Calculated properties

Q: What does r²SCAN+rVV10 give for IrTaO5 (No. 51)?
A: The average volume per atom is 11.6 A^3/atom.

Task: estimate the r2SCAN result for Sr4TaP (No. 164).
Answer: average volume per atom 43.8 A^3/atom